compound  space group  theory  result
hexagonal Hf2TiMnAl3  No. 183  PBEsol  density of states within about 0.4 eV of the Fermi level 0.764 states/eV per atom; spin polarisation near the Fermi level 17.01 %; shear modulus (Hill average) 79.06 GPa; Young's modulus (Hill average) 192.0 GPa; highest zone-centre vibration of the computed cell 504.0 cm⁻¹; largest spin moment on one atom 1.583 μB
Y2ZnAl  Immm  r²SCAN  density of states within about 0.4 eV of the Fermi level 0.560 states/eV per atom
pyrite-type SiAs2  Pa-3  PBEsol  density of states within about 0.4 eV of the Fermi level 0.196 states/eV per atom
InNiCu2Sn8  I4/mmm  r2SCAN+rVV10  density of states within about 0.4 eV of the Fermi level 0.448 states/eV per atom
Ir4Cu  I4/m  SOGGA  density of states within about 0.4 eV of the Fermi level 0.910 states/eV per atom
Co2AgAl2  Cm  PBEsol  density of states within about 0.4 eV of the Fermi level 0.849 states/eV per atom; spin polarisation near the Fermi level -39.02 %; largest spin moment on one atom 1.134 μB
Co4Al2InGe  Pmmm  PBEsol+SOC  density of states within about 0.4 eV of the Fermi level 0.571 states/eV per atom; largest spin moment on one atom 0.597 μB; largest orbital moment on one atom, in size 0.036 μB
orthorhombic CdGdPtGe2  No. 22  PBEsol+U  density of states within about 0.4 eV of the Fermi level 0.240 states/eV per atom; spin polarisation near the Fermi level -0.84 %; largest spin moment on one atom 6.921 μB